Computed values

| formula | method | remark | result |
|---|---|---|---|
| decomposition of surface-bound SiH3Br to surface-bound SiH3 and bromine adatom on Mo(111) | optB88-vdW//rev-vdW-DF2 | the same calculation in rev-vdW-DF2 missed its lab check; it probably has a faster way to split; no saddle was found on the path | E_max(proposed path) − E(adsorbed reactant) 0.00 eV; barrier along the proposed path, relative to the gas-phase reactant -2.01 eV |
| elementary step MoCl3* → MoCl2* + Cl* on Si-terminated MoSi2(10-11) (hexagonal phase) | RPBE//rev-vdW-DF2 | the surface itself rearranges; no saddle, as the path falls straight to the products | E_max(proposed path) − E(adsorbed reactant) 0.01 eV |